Calculated properties

An O atom (bonded to 3 In and 1 Ga; 3.30 Å from the defect) at interstitial H (charge -1; as a hydroxyl; nearest metals Zn at 2.2 Å, Ga at 2.4 Å, Ga at 2.6 Å, In at 2.7 Å and Ga at 3.1 Å) in InGaZnO4 (amorphous) was studied in r²SCAN (remark: not checked against measurements; a learned potential made the glass; the structure isn't a minimum in HSE06; metals trap two of the electrons, and in HSE06 such forms are almost never as stable as charge +1; includes a lasting rearrangement of the glass; without the cell's charged background, about 0.2 eV higher per unit of positive charge; with the core hole its sign may differ), where its initial-state O 1s core-level binding energy shift relative to the O average in the defect-free film equals 0.12 eV and its ΔEB(O 1s, initial state) with respect to the same site in the defect-free cell equals -0.21 eV. An O atom (bonded to 3 Ga; 3.65 Å from the defect) at an O vacancy holding one H (charge -1; as H on metal; the missing O was bonded to 1 In and 2 Ga; nearest metals Ga at 1.5 Å, Ga at 1.7 Å, In at 2.7 Å, Zn at 3.1 Å and In at 3.5 Å) in amorphous 1:3:2 indium-gallium-zinc oxide was studied in r²SCAN (remark: not checked against measurements; a learned potential made the glass; metals trap two of the electrons, and in HSE06 such forms are almost never as stable as charge +1; without the cell's charged background, about 0.2 eV higher per unit of positive charge; with the core hole its sign may differ), where its initial-state O 1s core-level binding energy shift relative to the O average in the defect-free film equals 0.14 eV and its ΔEB(O 1s, initial state) with respect to the same site in the defect-free cell equals -0.19 eV.